First-principles data

| formula | case | method | remark | ΔE_sol for host + hexagonal Nd₂O₃ → Nd-doped host + monoclinic ZrO₂ [eV per Nd] | change in E_vac(dopant side) − E_vac(far side) due to doping [eV] |
|---|---|---|---|---|---|
| a free-standing (100) film of 6 cation layers cut from polar orthorhombic (Pca21) ZrO2 | polar axis c, 1×2 cell, bare, doped with 2 Nd for Zr and 1 O vacancy per 51 Å² cell, dopants in the outermost cation layer | LDA on r2SCAN+rVV10 geometries | not checked against measurements; the doped film is only metastable | -0.255 | -1.50 |